Simulation summary

## LaYGaGe (Amm2, no. 38)
HSE06 results
lowest optical phonon at the zone centre (negative if imaginary): 99.83 cm⁻¹

## Cs₂SrMg₂S₄ (C2/m, no. 12)
HSE06 results
calculated band gap: 3.74 eV

## InPbI₂Br (Cm, no. 8)
r²SCAN results
energy of formation: -0.87 eV/atom

## Sc2SiGeSe6 (R3), -1.5% biaxial strain in the (0001) plane
r2SCAN+D3(BJ) results
volume: 24.0 Å³/atom

## Mg₃BN₃ (magnesium boronitride) (P4/mmm, no. 123)
PET-MAD-S 1.6 (machine-learned potential) results
energy of formation: -1.02 eV/atom

## Sr₂K₂NiO₂Se₂ (I4/mmm, no. 139)
PET-OMat-S (machine-learned potential) results
lowest optical phonon at the zone centre (negative if imaginary): 64.49 cm⁻¹

## VRu₃O₈ (Immm, no. 71)
HSE06 results
calculated band gap: 0.00 eV

## V₃Cr₄W₅ (Imm2, no. 44)
HSE06 results
volume: 13.6 Å³/atom

## Sr2P2O2S3 (C2/m)
HSE06 results
calculated band gap: 1.56 eV

## Zr₄PtZn (Cmmm, no. 65)
r2SCAN+SOC results
density of states within about 0.2 eV of the Fermi level: 0.692 states/eV per atom

## Pb3CdSeTe3 (Amm2)
PET-OMAD-S (machine-learned potential) results
bulk modulus: 26 GPa

## MgGeSe₂ (P3̄m1, no. 164)
PET-OMAD-S (machine-learned potential) results
lowest optical phonon at the zone centre (negative if imaginary): 72.42 cm⁻¹

## CuGeSbTe (R3m, no. 160)
SevenNet-0 (machine-learned potential) results
elastic constant C44: 6.52 GPa
Poisson's ratio (Hill average): 0.415
longitudinal speed of sound in a polycrystal: 3.219 km/s
transverse speed of sound in a polycrystal: 1.228 km/s
elastic Debye temperature: 136.3 K

## Nb6Pt3CuNi2 (C2/m)
r2SCAN-L results
calculated band gap: 0.00 eV

## In2P2S2Te5Se (P1), +0.5% uniaxial strain along [010]
PBEsol results
energy relative to the unstrained cell: 0.053 meV/atom
uniaxial stress, positive in tension: 0.105 GPa

## ordered Mg₂Sn₀.₅Si₀.₅O₄ (F4̄3m, no. 216)
PBEsol results
shear modulus (Hill average): 80.17 GPa
Young's modulus (Hill average): 205.7 GPa
elastic constant C11: 241.2 GPa
elastic constant C12: 115.9 GPa
elastic constant C44: 94.54 GPa